{"compound": "Cs2KAsO4", "space_group": "P21/m", "method": "r2SCAN shifted to the HSE06 gap", "refractive index n along [010] at λ = 589 nm": 1.66, "real part of the refractive index at 589 nm with the electric field 19° off the a axis": 1.66, "refractive index at 589 nm at 17° to the c axis": 1.67}
{"compound": "LaIr4B4", "space_group": "P42/n", "method": "DFT (r2SCAN)", "absorptive part of the interband relative permittivity at 0.5 eV": 43, "absorptive part of the interband relative permittivity at 0.75 eV": 27, "absorptive part of the interband relative permittivity at 1 eV": 20, "absorptive part of the interband relative permittivity at 1.25 eV": 20, "absorptive part of the interband relative permittivity at 1.5 eV": 15, "absorptive part of the interband relative permittivity at 2 eV": 19}